First-principles data

* SrCa2Te3 in P-3m1: r2SCAN harmonic mean of the directional hole effective masses 0.360 m0
* K2LaBiTe4 in P2/m: mTASK (remark: doubtful) harmonic mean of the directional hole effective masses 0.764 m0
* In5AlP6 in P3m1: r2SCAN+SOC harmonic mean of the directional hole effective masses 0.275 m0
* BaIn2SnO6 in R3: r2SCAN harmonic mean of the directional hole effective masses 2.372 m0
* MgZn2Se3 in P3m1: PBEsol harmonic mean of the directional hole effective masses 0.283 m0, G_H 22.21 GPa, aggregate Young's modulus Y (VRH) 59.08 GPa, second-order elastic constant C11 94.29 GPa, second-order elastic constant C12 42.02 GPa
* LiIn3As2Te2 in P-4m2: PBEsol harmonic mean of the directional hole effective masses 0.124 m0, G_H 15.49 GPa, aggregate Young's modulus Y (VRH) 40.85 GPa, second-order elastic constant C11 72.74 GPa, second-order elastic constant C12 16.85 GPa
* Mg3SSeTe in Imm2: MVS (remark: doubtful) harmonic mean of the directional hole effective masses 0.757 m0
* BaCaW2O8 in I-4: r2SCAN (remark: doubtful) harmonic mean of the directional hole effective masses 2.491 m0
* YLuTaAsO8 in I-4m2: LDA+U harmonic mean of the directional hole effective masses 5.080 m0
* KRbSrCd2S4 in Cm: PBEsol (remark: doubtful) harmonic mean of the directional hole effective masses 1.013 m0
* LaTi2TaO8 in I-4m2: r2SCAN (remark: doubtful) harmonic mean of the directional hole effective masses 1.279 m0
* Al2S2Te in I41md: PBEsol harmonic mean of the directional hole effective masses 1.709 m0, G_H 20.05 GPa, aggregate Young's modulus Y (VRH) 48.51 GPa, second-order elastic constant C11 60.54 GPa, second-order elastic constant C12 9.23 GPa, second-order elastic constant C13 14.98 GPa
* Al5P2AsSb2 in I-4m2: GAM (remark: doubtful) harmonic mean of the directional hole effective masses 0.274 m0
* Cu2HfS3 in P21/m: PBEsol harmonic mean of the directional hole effective masses 0.463 m0, G_H 28.65 GPa, aggregate Young's modulus Y (VRH) 73.94 GPa, Poisson's ratio (Voigt–Reuss–Hill average) 0.291, polycrystalline longitudinal sound velocity 3.996 km/s
* Al5P3Se3 in Pmm2: r2SCAN harmonic mean of the directional hole effective masses 0.838 m0, max. Γ phonon freq. (computed cell) 459.7 cm^-1
* LiZrIrPb in F-43m: MS2 harmonic mean of the directional hole effective masses 0.616 m0
* CsNaLi2Se2 in P4mm: PBEsol harmonic mean of the directional hole effective masses 0.872 m0, G_H 9.28 GPa, aggregate Young's modulus Y (VRH) 24.24 GPa, second-order elastic constant C11 48.80 GPa, second-order elastic constant C12 2.92 GPa
* Sc2Se2Te in Immm: r2SCAN harmonic mean of the directional hole effective masses 0.256 m0
* KNaCu2TeSe in C2/m: r2SCAN harmonic mean of the directional hole effective masses 0.219 m0, max. Γ phonon freq. (computed cell) 208.6 cm^-1, mixing enthalpy with respect to P-3m1 KNaCu2Te2 and P-3m1 KNaCu2Se2 9.888 meV per atom
* Na2Sn2O5 in C2/m: r2SCAN+D3(BJ)-ATM (remark: doubtful) harmonic mean of the directional hole effective masses 3.315 m0
* Na2AcYS4 in P2/m: r2SCAN+SOC harmonic mean of the directional hole effective masses 0.778 m0
* BeMg3Te3S in Cm: v2-sregTM harmonic mean of the directional hole effective masses 0.462 m0
* BaSrTe2O6 in R-3: r2SCAN+D4 harmonic mean of the directional hole effective masses 2.140 m0
* Li2HF in C2/m: PBEsol harmonic mean of the directional hole effective masses 1.407 m0, G_H 46.81 GPa, aggregate Young's modulus Y (VRH) 108.3 GPa, max. Γ phonon freq. (computed cell) 1005 cm^-1, mixing enthalpy with respect to Fm-3m LiF and Fm-3m LiH 21.15 meV per atom, Poisson's ratio (Voigt–Reuss–Hill average) 0.157